Simulation summary

[DFT (r2SCAN)] CCrMo (space group P2₁/c): elastic modulus c11 = 366 GPa, elastic modulus c12 = 138 GPa, elastic modulus c13 = 139 GPa, elastic modulus c22 = 362 GPa, elastic modulus c23 = 122 GPa, elastic modulus c33 = 414 GPa
[DFT (r2SCAN)] Ag₄Ga₃Sr₂Zn (space group P-4m2): incompressibility = 61 GPa
[r²SCAN+rVV10] Se₄SnTi (space group C2/m): elastic modulus c11 = 33.6 GPa, elastic modulus c12 = 28.9 GPa, elastic modulus c13 = 26.2 GPa, elastic modulus c22 = 97.7 GPa, elastic modulus c23 = 24.8 GPa, elastic modulus c33 = 81.1 GPa
[hybrid DFT (HSE06)] CsTmSiS4 (space group P212121) (remark: 4f levels left out): theoretical band gap Eg = 4.0 eV
[r²SCAN+U] C₂MnO₆Sr (space group R-3): Curie-Weiss temperature θCW = -23 K
[r²SCAN+U] BaBe2MnCl8 (space group R-3): electron effective mass m* = 7.70 m₀
[DFT (r2SCAN)] Ir₅RuZr₆ (space group P2/m): real part ε1 of the complex permittivity for 633 nm light = -1.5, ε2 at 633 nm = 24
[DFT (r2SCAN)] Ga₁₆Ni₃Y₄ (space group P4/mmm): 4d orbital population per Y atom (occupied states) = 2.4, EF-referenced center of mass of the occupied Y 4d partial DOS = -3.11 eV, 3d orbital population per Ni atom (occupied states) = 8.8, EF-referenced center of mass of the occupied Ni 3d partial DOS = -2.61 eV, 4s orbital population per Ga atom (occupied states) = 1.1, EF-referenced center of mass of the occupied Ga 4s partial DOS = -6.82 eV
[r²SCAN+rVV10] Ba₂Bi₅Pt (space group I4mm): density of electronic states at εF = 0.38 per eV per atom
[r²SCAN+rVV10 shifted to the HSE06 gap] Ag₂CaCl₆Cs₂ (space group C2/m): threshold energy for direct absorption of 1 per micrometer = 4.67 eV, theoretical E_onset − Eg = 0.25 eV, threshold energy for direct absorption of 10 per micrometer = 5.44 eV, direct-transition absorption coefficient α(589 nm) = 0.00 per μm, photovoltaic efficiency limit of a 0.5 μm film from direct optical transitions = 0.0 %
[DFT (r2SCAN)] Ag₂F₆Hf (space group C2/c): energy spacing of the two uppermost valence bands = 0.00 eV
[DFT (r2SCAN)] La2RuIr3Sb4 (space group P-4m2): theoretical band gap Eg = 0.0 eV
[r²SCAN+U+rVV10] Cl₅HgKMn (space group C2/c): magnetic moment = 0.0 μB/atom
[hybrid DFT (HSE06)] NpO₆PuRa₂ (space group Fm-3m): theoretical smallest valence-to-conduction band separation at the same k-point = 2.75 eV
[DFT (r2SCAN)] AuPtRhY (space group Pmmm): ħω_p = 4.29 eV, rms electron group velocity at EF = 4.58 ×10⁵ m/s, electrical resistivity times electron MFP = 13.2 ×10⁻¹⁶ Ω m², minimum plasma frequency = 3.95 eV, max. plasma freq. = 4.79 eV, best-axis ρλ = 11.0 ×10⁻¹⁶ Ω m²
[DFT (r2SCAN)] Sc2RuCu (space group Fm-3m): Sc-3d N(EF) per eV per Sc atom = 0.55, Ru-4d N(EF) per eV per Ru atom = 0.33, Cu-3d N(EF) per eV per Cu atom = 0.12
[DFT (r2SCAN)] Bi₂CaNpO₈ (space group Cmmm): density of electronic states at εF = 0.15 per eV per atom
[hybrid DFT (HSE06)] cubic CsSrCl3 (space group Pm-3m): theoretical band gap Eg = 6.4 eV
[DFT (r2SCAN)] YPt8 (space group I4/mmm): bare intraband plasma frequency ħω_p = 5.59 eV, lowest of the three principal unscreened plasma energies = 5.53 eV, lowest plasmon energy ħω_pl = 23.81 eV, −ε′/ε″ (633 nm) = 0.64, solar absorptance αs (opaque) = 30 %, daylight transmittance of a 10 nm film = 25 %
[r²SCAN+rVV10] AcRbSe₄Si (space group P2₁/m): energy above the ground-state hull = 0.0 meV atom⁻¹, atomization energy per atom = 4.43 eV per atom, density = 5.07 g/cm3, DFT+SOC formation energy = -1.529 eV per atom
[DFT (r2SCAN)] MgMn₄Nb (space group F-43m): ε2 at 3 eV excluding the intraband (Drude) term = 16, ε2 at 5 eV excluding the intraband (Drude) term = 8.6
[r²SCAN+rVV10] AgBr₅CsLa (space group C2/c): energy above the ground-state hull = 86 meV atom⁻¹, atomization energy per atom = 3.66 eV per atom, density = 4.22 g/cm3
[DFT (r2SCAN)] Fe2Rh3Pt2 (space group Cmmm): bare intraband plasma frequency ħω_p = 5.59 eV, lowest of the three principal unscreened plasma energies = 2.41 eV, −ε′/ε″ (633 nm) = 0.62, solar absorptance αs (opaque) = 24 %, daylight transmittance of a 10 nm film = 13 %, hyperbolic bandwidth = 0.00 eV
[DFT (r2SCAN)] Dy₂O₁₁Te₄ (space group C2/c): minimum tellurium–oxygen bond distance d_min = 1.84 Å, minimum dysprosium–oxygen bond distance d_min = 2.25 Å